DFT results

r2SCAN+U gives CsPbCrF6 (Imma) an electron mass (along a) of 0.78 m_e. r2SCAN meta-GGA predicts that Rb₂PdO₂ (Immm, No. 71) has an electron mass (along b) of 1.8 m_e, an electron mass (along a) of 3.6 m_e and an electron mass (along c) of 6.4 m_e. r2SCAN+rVV10 predicts that BaYCuTe₃ (Cmcm, No. 63) has an electron mass (along a) of 0.29 m_e, an electron mass (along b) of 0.79 m_e and an electron mass (along c) of 0.83 m_e. r2SCAN meta-GGA gives AgVO3 (P21/m) an electron mass (along b) of 2.5 m_e, an electron mass (at 9° from the normal to the bc plane) of 3.0 m_e and an electron mass (at 9° from c) of 5.2 m_e. r2SCAN+rVV10 predicts that RbSnBr₂Cl (I4/mcm, No. 140) has an electron mass (in the ab plane) of 0.34 m_e and an electron mass (along c) of 0.60 m_e. r2SCAN meta-GGA predicts that Er₃O₂F₅ (Pnma, No. 62) has an electron mass (along c) of 0.54 m_e, an electron mass (along a) of 0.57 m_e and an electron mass (along b) of 0.57 m_e. r2SCAN meta-GGA gives CaGdAlO₄ (I4mm, No. 107) an electron mass (in the ab plane) of 0.81 m_e and an electron mass (along c) of 1.2 m_e. r2SCAN meta-GGA gives tetragonal PbTiO₃ an electron mass (in the ab plane) of 0.69 m_e.